| Compound | System | Method | Remark | ¹¹⁵In C_Q [MHz] | Quadrupole asymmetry parameter η |
|---|---|---|---|---|---|
| a-In–Ga–Zn–O with cation ratio In:Ga:Zn = 3:1:1 | In atom (bonded to 5 O at 2.05 to 2.47 Å), pristine structure from quench run 7 | DFT (r2SCAN) | such values missed their lab check, which had only other elements; a learned potential made the glass | -328 | 0.52 |